DFT results

Compound	Method	Remark	Log10 of the forward rate constant in s⁻¹ (200 °C)	Log10 of the forward rate constant in s⁻¹ (300 °C)	Log10 of the forward rate constant in s⁻¹ (400 °C)	Log10 of the backward rate constant in s⁻¹ (300 °C, per site at unit coverages)
surface reaction CH3CH2CH2C_ads → CH3CH2CHC_ads + H_ads on single-crystal Ir(100)	harmonic transition-state theory on rev-vdW-DF2	this method missed its lab check on barriers	7.4	8.4	9.2	6.6